DFT results

clean RuAl(110) slab, surface Ru atom (bonded to 6 Al and 4 Ru, and to Cl of the adsorbate; level with the adsorbate-free surface's top heavy atom; one of 3 alike) beside reacted WOCl4 (split into Cl3OW (on Al and Ru) and Cl (on Al and Ru)), adsorbate coverage of 1.00 per nm²
functional: r2SCAN+rVV10
remark: other products may be lower
smallest bonded Ru–Al distance: 2.48 angstrom
maximum Ru–Al bond length: 2.63 angstrom
shortest Ru–Ru bond length: 2.88 angstrom
length of the longest ruthenium–ruthenium bond: 3.08 angstrom
Ru–Cl bond length to the adsorbate: 2.47 angstrom

dissociation of WH₅⁻ into WH₄ and H⁻ in the gas phase
functional: ωB97M-V//ωB97X-D3(BJ)
remark: not checked against measurements
dissociation energy at 0 K: 3.00 eV

Al₀.₆₇Sc₀.₃₃N (wurtzite), Zn content 4.17% and Si content 4.17% of cation sites, zero stress, one Al₂₈Sc₁₆Si₂Zn₂N₄₈ special quasirandom structure (SQS), single-domain
functional: HSE06
remark: not checked against measurements
piezoelectric stress constant e33: 2.47 C/m²
piezoelectric stress constant e31: -0.70 C/m²
piezoelectric stress constant e15: -0.25 C/m²
e31,f: -2.27 C/m²

clean (110) surface of molybdenum, reaction [C6H17N2Si]* + Mo(NtBu)2(NMe2)2 → NMe2* + [C6H17N2Si]Mo(NtBu)2(NMe2)* (Mo(NtBu)2(NMe2)2 = bis(tert-butylimido)bis(dimethylamido)molybdenum) at a full inhibitor layer of bis(dimethylamino)dimethylsilane (bound by SiMe2(NMe2)2 → SiC6H17N2* + ½ H2; 2.0 per nm²), 1.54 nm² surface unit cell, gas-phase pressure of 10 Pa
functional: transition-state theory on r2SCAN+rVV10
remark: not checked against measurements; a higher saddle may lie on the way; from a constrained structure, not a true saddle; with estimated vibrations
log10(r_net / s⁻¹) per site at 150 °C, competing reactions neglected: -35.6
log10(r_net / s⁻¹) per site at 250 °C, competing reactions neglected: -30.0
log10(r_net / s⁻¹) per site at 350 °C, competing reactions neglected: -26.4

amorphous InGaZnO4 of low density (4.75 g/cm³), 24 Zn atoms, defect-free, quenched sample 3
functional: r2SCAN
remark: not checked against measurements; a learned potential made the glass
initial-state σ(ΔEB) of Zn 1s across atoms: 0.27 eV
lowest initial-state Zn 1s core-level shift (CLS) with respect to the mean binding energy: -0.62 eV
highest Zn 1s binding energy shift from the atoms' average in the initial-state approximation: 0.63 eV

a-Ga-Zn-O (cation ratio Ga:Zn = 2:1), O atom (bonded to 2 Ga and 1 Zn; 3.85 Å from the defect) at an O vacancy holding two H (charge +2; as one H on metal and a hydroxyl; the missing O was bonded to 3 Ga; nearest metals Ga at 1.6 Å, Ga at 2.0 Å, Ga at 2.3 Å, Zn at 3.1 Å and Ga at 3.2 Å)
functional: LAK on r2SCAN geometries
remark: such values missed their lab check; a learned potential made the glass
¹⁷O C_Q: 4.43 MHz

ferroelectric Pca2_1 Hf₀.₅Zr₀.₅O₂(001) film sandwiched between W(110) electrodes under short-circuit conditions, 8 cation planes thick, ordered alloy, bcc W strained to fit the film, abrupt single-domain model, polarization counted from cubic fluorite, with 1/2 O added for each outermost cation at its top interface, polarized away from the top interface, planes counted from the interface that the polarization points away from
functional: r2SCAN+rVV10
remark: not checked against measurements
LDOS at EF (cation plane 7): 0.0079 per eV per cation
LDOS at EF (cation plane 8): 0.21 per eV per cation

amorphous multicomponent oxide with In, Ga and Zn cations in a mole ratio of 4:1:1, O atom (bonded to 2 In and 1 Ga; 2.25 Å from the defect) at interstitial H (charge +1; as a hydroxyl; nearest metals In at 2.5 Å, In at 2.6 Å, In at 2.8 Å, Ga at 3.1 Å and In at 3.1 Å)
functional: LAK on r2SCAN geometries
remark: such values missed their lab check; a learned potential made the glass
¹⁷O C_Q: 3.82 MHz

Br/Al(110) with 13.3 Br atoms nm⁻² adsorbed on the originally clean surface, removal of one surface atom as AlBr3(g), 0.90 nm² supercell
functional: r2SCAN+rVV10
remark: not checked against measurements; a rebuilt layer, which a real surface needn't reach; an upper bound
ΔE_rem (minimum over sites found, any ligands supplied by the surface): 1.18 eV

CHOH* → COH* + H* on Al/Sc-terminated Al₃Sc(111)
functional: RPBE//rev-vdW-DF2
remark: not checked against measurements
reaction energy relative to isolated adsorbed species, without coadsorbate interactions: 0.63 eV

amorphous multicomponent oxide with In, Ga and Zn cations in a mole ratio of 2:1:2, In atom (neighbours O at 2.13, 2.16, 2.19, 2.25, 2.26 and 2.38 Å; nearest metal Zn at 3.10 Å; 4.49 Å from the defect) at an O vacancy (charge +1; the missing O was bonded to 2 In, 1 Ga and 1 Zn; nearest metals Ga at 1.8 Å, Zn at 1.9 Å, In at 2.7 Å, In at 2.8 Å and Zn at 3.3 Å)
functional: r2SCAN
remark: not checked against measurements; a learned potential made the glass; this method's Ga and In couplings were 30 to 70% too small in two measured radicals; the isotropic part lacks core polarization; this form is never the stable one in HSE06
A_iso(¹¹⁵In): 87.3 MHz
smallest-magnitude principal value of the ¹¹⁵In hyperfine tensor: 85.8 MHz
middle eigenvalue of the In-115 hyperfine matrix (ordered by magnitude): 85.8 MHz
¹¹⁵In hyperfine coupling tensor principal component (largest in magnitude): 90.2 MHz

platinum thallium arsenide (Pt₅TlAs) (space group P4/mmm), geometry optimized at the r²SCAN level
functional: r2SCAN + SOC + Boltzmann transport with a constant mean free path
remark: the same calculation in r2SCAN missed its lab check; a component's sign depends on the scattering that is assumed
ordinary low-field Hall coefficient RH for B ∥ a at 295 K (negative for electrons): -4.52 ×10⁻¹⁰ m³/C
low-field ordinary RH (295 K, H ∥ c): 11.8 ×10⁻¹⁰ m³/C
directional mean of the ordinary Hall coefficient for ωcτ ≪ 1 at 295 K (RH < 0 for electrons): 0.912 ×10⁻¹⁰ m³/C

m-hafnia, Rhᵢ, spin magnetic moments of 1 and 0 μB in charge states +2 and +1, respectively
functional: HSE06
remark: such energies were too low in their lab check
classical (Franck-Condon) emission energy for radiative electron capture at charge +2: 2.53 eV
vertical photoionization energy for electron emission from charge state +1: 4.42 eV

β-Si₃N₄(0001) with 6.0 × 10¹⁴ NH₂/cm² and 6.0 × 10¹⁴ NH/cm², etch step (*N)2(*NH)ZrF + H2O(g) → (*N)2ZrF(OH)···*NH2 (H2O adding across the Zr-N back bond (to *NH); Zr in place of the reacting Si atom; the site also has a dative bond to *NH), cell area 1.50 nm²
functional: rev-vdW-DF2//r2SCAN+rVV10
remark: r2SCAN+rVV10 missed its lab check on barriers
activation energy from the adsorbed state: 0.43 eV
barrier height relative to the separated reactants: -0.23 eV
reverse activation barrier: 0.74 eV

gas-phase dissociative electron attachment e⁻ + Si(NH2)(OMe)2 → Si(OMe)2 + NH2⁻
functional: PBE0-D3(BJ)//ωB97X-D3(BJ)
remark: not checked against measurements
thermochemical threshold at 0 K: 1.98 eV

SiCl₄ on the silicon-terminated (021) surface of C49-phase TiSi₂ (lattice parameters a < c < b)
functional: detailed balance with unit sticking on rev-vdW-DF2
remark: this method missed its lab check on binding energies
log₁₀ of the desorption rate coefficient in s⁻¹ at 200 °C: 12.6
log₁₀ of the desorption rate coefficient in s⁻¹ at 300 °C: 13.0
log₁₀ of the desorption rate coefficient in s⁻¹ at 400 °C: 13.3

hafnium (space group P6₃/mmc), one hydrogen atom captured by a single vacancy
functional: r2SCAN
remark: not checked against measurements
base-10 logarithm of the number of vacancies per host atom needed to bind half of the hydrogen atoms at 100 °C: -7.1
base-10 logarithm of the number of vacancies per host atom needed to bind half of the hydrogen atoms at 400 °C: -4.1
base-10 logarithm of the number of vacancies per host atom needed to bind half of the hydrogen atoms at 800 °C: -2.7

monoclinic arsenic selenide, Tiᵢ
functional: G0W0 from r2SCAN + r2SCAN+rVV10 relaxation energies
remark: a lower state may be missing; less sure for a partly filled d or f shell; a charge may not be stable; an unsure finite-size correction; not converged with the cell's size; not checked against measurements
transition level ε(+4/+3) measured from the VBM: 0.11 eV

PF₂O* → PFO* + F* on Ru(0001)
functional: rev-vdW-DF2
r(P···F) of the scissile bond in the transition structure: 2.55 angstrom
transition-state imaginary-mode wavenumber with immobile slab atoms, sign dropped: 148 cm⁻¹
net Bader charge of the adsorbate at the transition state: -0.80 e
ZPE(TS) − ZPE(reactant state): -0.04 eV

iridium (space group Fm3̄m), one phosphorus atom captured by a single vacancy, exposed to P2 gas at 1 bar, equilibrium vacancy population, compound formation suppressed
functional: RPBE on rescaled r2SCAN geometries
remark: not checked against measurements
log10 of the phosphorus solubility (atoms per host atom) at 100 °C: -9.7
log10 of the phosphorus solubility (atoms per host atom) at 400 °C: -6.7
log10 of the phosphorus solubility (atoms per host atom) at 800 °C: -5.3

copper (111) substrate carrying an adsorbed layer of atomic boron, supercell area of 0.9 nm²
functional: rev-vdW-DF2
remark: lies above a mixture of thinner and denser layers in rev-vdW-DF2
ΔEf per adsorbate at 17.7 nm^-2 vs. BH₃(g) and H₂(g), mean: -0.73 eV
ΔEf per adsorbate at 22.2 nm^-2 vs. BH₃(g) and H₂(g), mean: -0.76 eV

a-In-Ga-O (cation ratio In:Ga = 2:1), O atom (bonded to 3 In and 1 Ga; to 2 In and 1 Ga without the defect; 2.83 Å from the defect) at an O vacancy holding one H (charge +1; as H on metal; the missing O was bonded to 3 In and 1 Ga; nearest metals In at 2.1 Å, Ga at 2.1 Å, In at 2.4 Å, In at 2.6 Å and In at 3.3 Å)
functional: r2SCAN
remark: not checked against measurements; a learned potential made the glass; without the cell's charged background, about 0.2 eV higher per unit of positive charge; with the core hole its sign may differ
initial-state O 1s core-level shift (CLS) from the mean O binding energy in the defect-free film: 0.67 eV
initial-state oxygen 1s core-electron binding energy minus that of the same atom without the defect: 0.00 eV

the reaction MoI* + H* → Mo* + HI* on Si-terminated tetragonal MoSi2(112)
functional: rev-vdW-DF2
remark: this method missed its lab check
E_act vs. separately adsorbed reactants: 2.52 eV

2L WSSe (SWSe–SeWS, AbA BcB stacking), stacking written from the bottom layer up, anion sites capitalized, field-effect doping with two symmetric gates, 300 K electronic temperature, no relaxation upon doping, top vacuum referenced to bottom vacuum, both extrapolated to the midpoint between the two surface atomic planes
functional: r2SCAN+rVV10
remark: this method missed its lab check
out-of-plane potential step at electron sheet concentration ns = 3×10¹³ cm⁻²: -9.2 mV

an adlayer of EtCp on Al/Co-terminated CoAl(110), 0.91 nm² cell
functional: rev-vdW-DF2
surface work function at 1.1 adsorbates/nm²: 4.20 eV
q_Bader per adsorbate (average, 1.1 nm⁻²): -0.72 e
surface work function at 2.2 adsorbates/nm²: 3.83 eV
q_Bader per adsorbate (average, 2.2 nm⁻²): -0.94 e
surface work function at 4.4 adsorbates/nm²: 3.64 eV
q_Bader per adsorbate (average, 4.4 nm⁻²): -0.79 e

alpha-aluminum oxide (space group R3̄c), V_Al, charge +2, spin 3/2, about C1 symmetry, nucleus: Al with 6 O at 1.82 to 1.99 Å, 1.94 Å from the atom with the most spin
functional: DD-PBE0 on HSE06 geometries
remark: a lower, rearranged state exists; the state is in doubt; the isotropic part lacks core polarization
a_iso(²⁷Al): -8.06 MHz
axial part b of the aluminum-27 hyperfine interaction (A∥ = A_iso + 2b): 0.47 MHz

HfAg intermetallic (space group P4/nmm), geometry optimized at the r²SCAN level
functional: LAK
average Fermi velocity: 5.52 ×10⁵ m/s

LaZn₂ intermetallic (space group Imma), r²SCAN meta-GGA geometry, axes labelled b, c, a from longest to shortest
functional: r2SCAN
Sharvin conductance per unit area through the (001) plane: 0.492 ×10¹⁵ S/m²
Sharvin conductance per unit area through the (100) plane: 0.523 ×10¹⁵ S/m²
Sharvin conductance per unit area through the (010) plane: 0.545 ×10¹⁵ S/m²
Sharvin conductance per unit area through the (110) plane: 0.559 ×10¹⁵ S/m²
Sharvin conductance per unit area through the (101) plane: 0.519 ×10¹⁵ S/m²
Sharvin conductance per unit area through the (011) plane: 0.532 ×10¹⁵ S/m²

quartz (silicon dioxide) (space group P3₂21), C_O, charge +1, spin 1/2, about C1 symmetry, nucleus: O with 2 Si at 1.60 to 1.61 Å, 2.63 Å from the atom with the most spin
functional: r2SCAN on HSE06 geometries
remark: this charge is never the stable one
¹⁷O quadrupolar coupling constant CQ: -4.18 MHz
atomic spin population (Voronoi partitioning): 0.022 electrons

5-layer stack of WSe2 in AbA CaC BcB CbC BcB stacking, stacking sequence read from the bottom up, capital letters denote anions
functional: rev-vdW-DF2
remark: not checked against measurements
site-averaged electrostatic potential difference φ_2 − φ_1 (layers indexed bottom to top): 61.9 mV
site-averaged electrostatic potential difference φ_3 − φ_2 (layers indexed bottom to top): 52.5 mV
site-averaged electrostatic potential difference φ_4 − φ_3 (layers indexed bottom to top): 0.5 mV
site-averaged electrostatic potential difference φ_5 − φ_4 (layers indexed bottom to top): -9.7 mV

silicon carbide (space group F4̄3m), Shockley partial of 90° character, Burgers vector 1/6⟨112⟩, line along ⟨110⟩, glide plane (111), core structure: glide set, with the single-period reconstruction, dipole array with cores 15 Å apart
functional: r2SCAN
remark: not checked against measurements
length of the most compressed Si-C bond, C core: 1.82 angstrom
largest Si–C bond distance at the C core: 1.99 angstrom
C-C bond length at the C core: 1.71 angstrom

substitutional F at the Co site 0.1 Å below the Co/Si-terminated CoSi(100) surface, F does not stay on-site when relaxed
functional: BEEF-vdW on rescaled rev-vdW-DF2 geometries
remark: the same calculation in rev-vdW-DF2 missed its lab check on pure metals; metastable, as the impurity lies lower away from the site
energy of segregation from the corresponding site 4.3 Å deep to this site (negative if favorable): -3.94 eV